Calculated properties

LAK with a full core hole on r²SCAN geometries predicts that an O atom (neighbours Zn at 1.85 Å (which has 3 O), In at 2.03 Å (4 O), In at 2.22 Å (6 O); 3.19 Å from the defect) at an O vacancy (charge +2; the missing O was bonded to 2 In and 1 Zn; nearest metals Zn at 2.0 Å, In at 2.0 Å, In at 2.6 Å, Ga at 3.1 Å and Ga at 3.2 Å) in a-InGaZnO4 obtained at a quenching rate of 270 K ps⁻¹ (remark: such values missed their lab check; a learned potential made the glass) has a shift of the onset of the O K-edge absorption (relative to the same atom without the defect) of -0.14 eV and a shift of the centroid of the O K-edge absorption (relative to the same atom without the defect) of 0.38 eV.